We ran PBEsol on Mo substituting for Al in B2 IrAl (Pm-3m) (1 in 16) and found that its mean density of states in a window of roughly ±0.4 eV centred on EF is 0.510 states/eV per atom, its spin polarisation of the electronic states near the Fermi level is 19.00 %, its M_tot per cell is 2.329 μ_B and its largest on-site spin moment is 1.296 μ_B.

We ran HSE06 on FePdNi4 (C2/m) and found that its mean density of states in a window of roughly ±0.2 eV centred on EF is 0.286 states/eV per atom, its spin polarisation of the electronic states near the Fermi level is -26.43 % and its largest on-site spin moment is 3.496 μ_B.